DFT results

SiHI$_{2}$ adsorbed on the N(CH$_{3}$)$_{2}$-precovered Si-terminated NbSi$_{2}$(10-12) surface (3.9 N(CH$_{3}$)$_{2}$/nm²), supercell area of 1.53 nm²
functional: rev-vdW-DF2
remark: the surface itself rearranges; a bond is so stretched that an adsorbate may be little more than its pieces; the layer rearranges into a higher form than its reference, and a lower one may exist; an adsorbed state may be short-lived
d$_{min}$(I–Si), adsorbate I to surface Si: 2.59 angstrom
d$_{min}$(I–Nb), adsorbate I to surface Nb: 3.01 angstrom
nearest-neighbor distance from adsorbate Si to surface Si: 2.38 angstrom
d$_{min}$(Si–Nb), adsorbate Si to surface Nb: 2.51 angstrom
d$_{min}$(H–Nb), adsorbate H to surface Nb: 2.00 angstrom
d_Si–H of the adsorbed species: 1.76 angstrom